DFT results

Task: estimate the optB86b-vdW result for CsAgI2 in P4/nmm, no. 129.
Answer: formation energy -1.16 eV per atom

Task: estimate the PBEsol result for InAl2PBi2 in P3m1.
Answer: formation energy 0.05 eV per atom